First-principles data

With vdW-DF-cx, we obtain for As2 Cl2 Sb1 Ta1 (space group P-6m2) a density of states within about 0.2 eV of the Fermi level of 0.514 states/eV per atom.
With DFT (PBEsol), we obtain for Re1 S4 W1 (space group P-6m2) a density of states within about 0.2 eV of the Fermi level of 0.582 states/eV per atom.
With DFT (PBEsol), we obtain for C5 Hf4 W1 (space group R-3m) a density of states within about 0.2 eV of the Fermi level of 0.205 states/eV per atom.
With DFT-LDA, we obtain for C1 N2 Nb2 Ti1 (space group I4mm) a density of states within about 0.2 eV of the Fermi level of 0.413 states/eV per atom.
Calculations on heazlewoodite-type Ni3Se2 ((0001)-plane biaxial strain: -1%) with DFT (PBEsol) yield a density of states within about 0.2 eV of the Fermi level of 0.398 states/eV per atom, an energy relative to the unstrained cell of 2.719 meV/atom and a mean in-plane stress, positive in tension of -2.894 GPa.
Calculations on CuSn3O4 (space group P4mm) (-1.6% biaxial strain in the (001) plane) with PBE+D3(BJ) yield a density of states within about 0.2 eV of the Fermi level of 0.207 states/eV per atom, an energy relative to the unstrained cell of 5.436 meV/atom and a mean in-plane stress, positive in tension of -3.280 GPa.
With DFT (PBE), we obtain for Cu1 Ir2 (space group I4/mcm) (cell parameters taken from Co2Cu) a density of states within about 0.2 eV of the Fermi level of 1.256 states/eV per atom.
With SCAN, we obtain for Co1 Cu1 In3 (space group P3m1) a density of states within about 0.2 eV of the Fermi level of 0.372 states/eV per atom.